We ran LAK on r2SCAN geometries on an O atom (bonded to 1 In and 2 Ga; 3.28 Å from the defect) at an O vacancy with two H 4.2 and 7.2 Å away (charge +2; as one H on metal and a hydroxyl; the missing O was bonded to 3 Ga; the metals nearest to the vacant site are Ga at 1.9 Å, Ga at 2.2 Å, Ga at 2.3 Å, Ga at 3.0 Å and Ga at 3.0 Å) in amorphous In-Ga-O with In:Ga = 1:5 (remark: such values missed their lab check; a learned potential made the glass) and found that its quadrupole coupling C_Q of ¹⁷O is 5.04 MHz.
When an O atom (neighbours Ga at 1.94 Å (which has 4 O), Ga at 1.97 Å (5 O), Ga at 2.07 Å (5 O); 2.23 Å from the defect) at an O vacancy holding one H (charge +1; as H on metal; the missing O was bonded to 3 Ga; nearest metals Ga at 1.8 Å, Ga at 1.8 Å, Ga at 2.0 Å, Zn at 2.9 Å and Ga at 3.0 Å) in amorphous Ga-Zn-O with Ga:Zn = 5:1 is calculated with HSE06 on r2SCAN geometries (remark: such values missed their lab check; a learned potential made the glass), the quadrupole coupling C_Q of ¹⁷O is 6.96 MHz and the field-gradient asymmetry η is 0.22.
We ran LAK on r2SCAN geometries on an O atom (bonded to 3 Ga; 3.60 Å from the defect) at interstitial H (charge -1; as a hydroxyl; nearest metals In at 2.3 Å, Ga at 2.5 Å, Ga at 2.6 Å, Ga at 2.7 Å and Zn at 3.0 Å) in amorphous In-Ga-Zn-O (In:Ga:Zn = 2:3:1) (remark: such values missed their lab check; a learned potential made the glass; metals trap two of the electrons, and in HSE06 such forms are almost never as stable as charge +1; includes a lasting rearrangement of the glass) and found that its quadrupole coupling C_Q of ¹⁷O is 4.22 MHz.
When an O atom (bonded to 1 In and 2 Ga; 2.62 Å from the defect) at interstitial H (charge +1; as a hydroxyl; nearest metals Ga at 2.4 Å, Ga at 2.5 Å, In at 2.6 Å, In at 2.6 Å and In at 2.7 Å) in amorphous In-Ga oxide (In:Ga = 1:1) is calculated with r2SCAN (remark: such values missed their lab check; a learned potential made the glass), the quadrupole coupling C_Q of ¹⁷O is 6.10 MHz and the field-gradient asymmetry η is 0.14.
When an O atom (bonded to 1 In, 1 Ga and 1 Zn; 3.41 Å from the defect) at an O vacancy holding one H (charge +1; as H on metal; the missing O was bonded to 1 In, 1 Ga and 1 Zn; nearest metals Ga at 2.1 Å, Zn at 2.1 Å, In at 2.7 Å, Ga at 2.7 Å and Zn at 3.1 Å) in amorphous In-Ga-Zn-O (In:Ga:Zn = 1:4:1) is calculated with HSE06 on r2SCAN geometries (remark: such values missed their lab check; a learned potential made the glass), the quadrupole coupling C_Q of ¹⁷O is 4.65 MHz.
We ran LAK on r2SCAN geometries on an O atom (bonded to 2 Ga and 1 Zn; 3.89 Å from the defect) at interstitial H (charge +1; as a hydroxyl; nearest metals Zn at 2.3 Å, Ga at 2.3 Å, Zn at 2.4 Å, Ga at 2.6 Å and Ga at 2.6 Å) in amorphous Ga-Zn-O with Ga:Zn = 1:1 (remark: such values missed their lab check; a learned potential made the glass; the sign means little, as η is near 1) and found that its quadrupole coupling C_Q of ¹⁷O is -4.20 MHz.
We ran r2SCAN on an O atom (bonded to 1 In, 1 Ga and 1 Zn; 3.65 Å from the defect) at an O vacancy (charge +2; the missing O was bonded to 1 In and 1 Ga; nearest metals In at 2.3 Å, Zn at 2.9 Å, Ga at 3.1 Å, In at 3.2 Å and In at 3.3 Å) in amorphous InGaZnO4 generated with a cooling rate of 3 K/ps (remark: such values missed their lab check; a learned potential made the glass; includes a lasting rearrangement of the glass) and found that its quadrupole coupling C_Q of ¹⁷O is -3.34 MHz and its field-gradient asymmetry η is 0.40.
We ran HSE06 on r2SCAN geometries on an O atom (bonded to 3 Ga; 3.80 Å from the defect) at interstitial H (charge -1; as a hydroxyl; nearest metals Ga at 2.4 Å, Ga at 2.6 Å, In at 2.7 Å, Ga at 2.9 Å and In at 2.9 Å) in amorphous In-Ga oxide (In:Ga = 1:2) (remark: such values missed their lab check; a learned potential made the glass; metals trap two of the electrons, and in HSE06 such forms are almost never as stable as charge +1; includes a lasting rearrangement of the glass) and found that its quadrupole coupling C_Q of ¹⁷O is 4.84 MHz.
We ran r2SCAN on an O atom (bonded to 3 Ga; to 2 Ga without the defect; 3.09 Å from the defect) at interstitial H (charge -1; as a hydroxyl; nearest metals Ga at 2.4 Å, Ga at 2.5 Å, Ga at 2.8 Å, Ga at 3.0 Å and Ga at 3.0 Å) in non-crystalline Ga2O3 (remark: such values missed their lab check; a learned potential made the glass; metals trap two of the electrons; includes a lasting rearrangement of the glass) and found that its quadrupole coupling C_Q of ¹⁷O is 6.37 MHz and its field-gradient asymmetry η is 0.11.
When an O atom (bonded to 1 In, 1 Ga and 1 Zn; 2.91 Å from the defect) at an O vacancy with one H 2.9 Å away (charge -1; as H on metal; the missing O was bonded to 1 Ga and 3 Zn; the metals nearest to the vacant site are Zn at 1.7 Å, Ga at 1.7 Å, Zn at 1.7 Å, Zn at 2.6 Å and Zn at 2.9 Å) in amorphous In-Ga-Zn-O (In:Ga:Zn = 1:3:6) is calculated with r2SCAN (remark: such values missed their lab check; a learned potential made the glass; metals trap two of the electrons, and in HSE06 such forms are almost never as stable as charge +1), the quadrupole coupling C_Q of ¹⁷O is 4.84 MHz and the field-gradient asymmetry η is 0.46.
We ran r2SCAN on an O atom (bonded to 2 In and 2 Ga; 3.45 Å from the defect) at interstitial H (charge -1; as a hydroxyl; nearest metals In at 2.5 Å, Ga at 2.7 Å, In at 2.8 Å, In at 2.8 Å and In at 3.1 Å) in amorphous In-Ga-O with In:Ga = 3:1 (remark: such values missed their lab check; a learned potential made the glass; metals trap two of the electrons, and in HSE06 such forms are almost never as stable as charge +1) and found that its quadrupole coupling C_Q of ¹⁷O is 1.63 MHz and its field-gradient asymmetry η is 0.69.
When an O atom (bonded to 4 In at 2.10 to 2.27 Å) in amorphous In-Zn-O with In:Zn = 2:1 (defect-free quenched configuration #6) is calculated with r2SCAN with semicore states (remark: such values missed their lab check; a learned potential made the glass), the quadrupole coupling C_Q of ¹⁷O is -1.91 MHz.